In7P2As5 (space group R3m) by PET-OMAD-S (machine-learned potential) (remark: without LO-TO splitting) → top zone-centre optical mode 315 cm-1
intermetallic LuZr3 (space group P4/mmm) by HSE (remark: without LO-TO splitting) → top zone-centre optical mode 177 cm-1
mercury silver indium selenide (Hg2AgInSe4) (space group I-42m) by r²SCAN (remark: without LO-TO splitting) → top zone-centre optical mode 200 cm-1
sodium barium phosphide (Na4BaP2) (space group R-3m), on the lattice of Na4RaP2 by r²SCAN (remark: without LO-TO splitting) → top zone-centre optical mode 242 cm-1